According to transition-state theory on RPBE with PBEsol's prefactor, an isolated Mo adatom at an Ni-alloyed close-packed step edge on Mo(110) (Ni in alternate edge sites) (remark: the same calculation in r2SCAN+rVV10 missed its lab check on barriers; the adatom is metastable, as it's lower once it enters or rearranges the surface; the added element's arrangement is assumed; the prefactor is assumed, and may be tenfold off) has a per-path rate constant for interlayer exchange down the step at 25 °C of 1.5e+06 s⁻¹, a per-path rate constant for interlayer exchange down the step at 100 °C of 2.6e+07 s⁻¹, a per-path rate constant for interlayer exchange down the step at 250 °C of 6.6e+08 s⁻¹ and a per-path rate constant for interlayer exchange down the step at 400 °C of 4e+09 s⁻¹.

At the ωB97M-V/SMD//B3LYP-D4 level, the cleavage of the Si–H bond in Si(SiH$_{3}$)$_{2}$F-H (Si cluster model) by aqueous NH$_{2}$O⁻ (extra explicit waters: 3, etchant: 1 M, mechanism: associative, path: alternative to the lowest found) (remark: this method missed its lab check; rough, as a constrained structure stands in for a saddle) shows a maximum Gibbs energy rise from the reactants or any minimum to a later transition state at 25 °C of 82.7 kJ/mol.

According to PBEsol ΔSCF on r2SCAN+rVV10 geometries, an F atom (bonded to C; one of 2 alike) of intact adsorbed CHF3 on monoclinic HfO$_{2}$ ($\bar{1}$11) surface after fluorination (18.3 × 10¹⁴ F atoms/cm²) (coverage 0.76 × 10¹⁴ cm⁻²) (remark: not checked against measurements; the surface is metastable, as it has a lower form) has an E$_{B}$(F 1s) − E$_{B}$(F 1s, F bonded to C in CHF$_{3}$ gas) of -0.24 eV.

At the transition-state theory with Eckart tunneling on PBE0-D3(BJ)//ωB97X-D3(BJ) (ωB97X-V for some structures) level, MoI$_{4}$ + SiHCl$_{3}$ → Mo(SiCl$_{3}$)I$_{3}$ + HI (silylation, gas phase) (remark: not checked against measurements) shows a log10(k$_{∞}$/cm³ molecule⁻¹ s⁻¹) at 100 °C of -29.1, a log10(k$_{∞}$/cm³ molecule⁻¹ s⁻¹) at 200 °C of -26.0, a log10(k$_{∞}$/cm³ molecule⁻¹ s⁻¹) at 300 °C of -24.0 and a log10(k$_{∞}$/cm³ molecule⁻¹ s⁻¹) at 400 °C of -22.5.